Calculated properties

At the PBEsol+DMFT level, Fe6GaTl in P4/mmm, No. 123 (+0.75% (001) biaxial strain) shows a largest long-lived d-shell local moment in the paramagnetic state of 2.130 μ_B and a largest instantaneous d-shell moment m_inst of 2.492 μ_B.
According to PBEsol+DMFT, Ir7Ni2 in P-31m (on the lattice of Co7Ni2) has a largest long-lived d-shell local moment in the paramagnetic state of 0.078 μ_B, a largest instantaneous d-shell moment m_inst of 1.024 μ_B and a m*/m_band of 1.090.
According to PBEsol+DMFT, Ti4O5 in I4/m, No. 87 (+1% (100) biaxial strain) has a largest long-lived d-shell local moment in the paramagnetic state of 0.188 μ_B, a largest instantaneous d-shell moment m_inst of 1.441 μ_B and a m*/m_band of 1.367.
According to PBEsol+DMFT, C14H20CuF12N2O2 in P2/c (at 1.5 GPa) has a largest long-lived d-shell local moment in the paramagnetic state of 0.769 μ_B and a largest instantaneous d-shell moment m_inst of 0.894 μ_B.
At the PBEsol+DMFT level, Ru2Sb3 in R-3c, No. 167 shows a largest long-lived d-shell local moment in the paramagnetic state of 0.084 μ_B, a largest instantaneous d-shell moment m_inst of 1.423 μ_B and a m*/m_band of 1.116.
According to PBEsol+DMFT, LaMn2SiN in Cmcm, No. 63 has a largest long-lived d-shell local moment in the paramagnetic state of 3.545 μ_B and a largest instantaneous d-shell moment m_inst of 3.756 μ_B.
At the PBEsol+DMFT level, Y3Co7Cu2 in R-3m, No. 166 shows a largest long-lived d-shell local moment in the paramagnetic state of 0.602 μ_B, a largest instantaneous d-shell moment m_inst of 1.540 μ_B and a m*/m_band of 2.062.
According to PBEsol+DMFT, Mn2Co3NiAu2N in Fmm2, No. 42 (-1.5% (001) biaxial strain) has a largest long-lived d-shell local moment in the paramagnetic state of 3.549 μ_B and a largest instantaneous d-shell moment m_inst of 3.716 μ_B.
At the PBEsol+DMFT level, ordered NbBr3.5Cl0.5 in Cm, No. 8 shows a largest long-lived d-shell local moment in the paramagnetic state of 0.000 μ_B and a largest instantaneous d-shell moment m_inst of 1.572 μ_B.
According to PBEsol+DMFT, Rh6NiPt in Cmmm, No. 65 has a largest long-lived d-shell local moment in the paramagnetic state of 0.329 μ_B, a largest instantaneous d-shell moment m_inst of 1.316 μ_B and a m*/m_band of 1.388.
According to PBEsol+DMFT, post-perovskite iron(III) oxide (-2.4% (010) biaxial strain) has a largest long-lived d-shell local moment in the paramagnetic state of 4.728 μ_B and a largest instantaneous d-shell moment m_inst of 4.753 μ_B.
According to PBEsol+DMFT, Co2PtNi in Amm2, No. 38 (-4.5% (100) biaxial strain) has a largest long-lived d-shell local moment in the paramagnetic state of 0.917 μ_B, a largest instantaneous d-shell moment m_inst of 1.647 μ_B and a m*/m_band of 2.119.
According to PBEsol+DMFT, Hf3Zr3PdSb2 in P-62m, No. 189 (+3% (0001) biaxial strain) has a largest long-lived d-shell local moment in the paramagnetic state of 0.028 μ_B, a largest instantaneous d-shell moment m_inst of 0.886 μ_B and a m*/m_band of 1.002.
At the PBEsol+DMFT level, RhCo7 in P-6m2 shows a largest long-lived d-shell local moment in the paramagnetic state of 0.833 μ_B, a largest instantaneous d-shell moment m_inst of 1.641 μ_B and a m*/m_band of 2.135.
According to PBEsol+DMFT, Sc3Rh2Pt in P4/mmm, No. 123 has a largest long-lived d-shell local moment in the paramagnetic state of 0.047 μ_B, a largest instantaneous d-shell moment m_inst of 1.178 μ_B and a m*/m_band of 1.042.
According to PBEsol+DMFT, CdSr2RhO5 in Immm (-1.5% biaxial strain in the (001) plane) has a largest long-lived d-shell local moment in the paramagnetic state of 0.230 μ_B, a largest instantaneous d-shell moment m_inst of 1.346 μ_B and a m*/m_band of 1.258.
At the PBEsol+DMFT level, CrFe5Al4 in P4/mmm (+0.75% uniaxial strain along [001]) shows a largest long-lived d-shell local moment in the paramagnetic state of 0.577 μ_B, a largest instantaneous d-shell moment m_inst of 2.008 μ_B and a m*/m_band of 1.641.
According to PBEsol+DMFT, Na3MnCl5 in I4/mcm, No. 140 has a largest long-lived d-shell local moment in the paramagnetic state of 4.833 μ_B and a largest instantaneous d-shell moment m_inst of 4.849 μ_B.
According to PBEsol+DMFT, CrRuFe2 in P4/mmm (+1.6% uniaxial strain along [110]) has a largest long-lived d-shell local moment in the paramagnetic state of 0.705 μ_B, a largest instantaneous d-shell moment m_inst of 2.078 μ_B and a m*/m_band of 1.776.
According to PBEsol+DMFT, NiSi2P3 in Cm, No. 8 has a largest long-lived d-shell local moment in the paramagnetic state of 0.081 μ_B, a largest instantaneous d-shell moment m_inst of 0.986 μ_B and a m*/m_band of 1.183.
At the PBEsol+DMFT level, Cr3MnSe8 in R-3m (-4.5% biaxial strain in the (0001) plane) shows a largest long-lived d-shell local moment in the paramagnetic state of 2.885 μ_B and a largest instantaneous d-shell moment m_inst of 3.178 μ_B.
At the PBEsol+DMFT level, NbGe in Immm, No. 71 shows a largest long-lived d-shell local moment in the paramagnetic state of 0.000 μ_B, a largest instantaneous d-shell moment m_inst of 1.741 μ_B and a m*/m_band of 1.106.
According to PBEsol+DMFT, ScCr2Ge2 in I4/mmm (-1% biaxial strain in the (001) plane) has a largest long-lived d-shell local moment in the paramagnetic state of 2.515 μ_B and a largest instantaneous d-shell moment m_inst of 3.090 μ_B.
According to PBEsol+DMFT, Pb2MnNSb in P4/mmm (remark: not the ground state) has a largest long-lived d-shell local moment in the paramagnetic state of 4.123 μ_B and a largest instantaneous d-shell moment m_inst of 4.215 μ_B.
At the PBEsol+DMFT level, VMn2Al5 in I4/mmm shows a largest long-lived d-shell local moment in the paramagnetic state of 2.134 μ_B and a largest instantaneous d-shell moment m_inst of 2.670 μ_B.
At the PBEsol+DMFT level, InMn4NiSe8 in F-43m, No. 216 shows a largest long-lived d-shell local moment in the paramagnetic state of 3.677 μ_B and a largest instantaneous d-shell moment m_inst of 3.841 μ_B.
According to PBEsol+DMFT, NbTa2W5 in Pm, No. 6 has a largest long-lived d-shell local moment in the paramagnetic state of 0.000 μ_B, a largest instantaneous d-shell moment m_inst of 1.701 μ_B and a m*/m_band of 1.010.
According to PBEsol+DMFT, MnAu2Sn in Fm-3m (-1.5% uniaxial strain along [111]) has a largest long-lived d-shell local moment in the paramagnetic state of 3.787 μ_B and a largest instantaneous d-shell moment m_inst of 3.871 μ_B.
According to PBEsol+DMFT, Fe6PtPdNi2 in P4mm, No. 99 (-4.5% (001) biaxial strain) has a largest long-lived d-shell local moment in the paramagnetic state of 2.380 μ_B and a largest instantaneous d-shell moment m_inst of 2.668 μ_B.
According to PBEsol+DMFT, NbZnNO in P4/nmm, No. 129 has a largest long-lived d-shell local moment in the paramagnetic state of 0.053 μ_B, a largest instantaneous d-shell moment m_inst of 1.482 μ_B and a m*/m_band of 1.073.
At the PBEsol+DMFT level, Mn3Sn in P6_3/mmc, No. 194 (2 GPa) shows a largest long-lived d-shell local moment in the paramagnetic state of 1.965 μ_B and a largest instantaneous d-shell moment m_inst of 2.654 μ_B.
According to PBEsol+DMFT, Pb2TiBiSe6 in R-3 has a largest long-lived d-shell local moment in the paramagnetic state of 0.060 μ_B, a largest instantaneous d-shell moment m_inst of 1.472 μ_B and a m*/m_band of 1.006.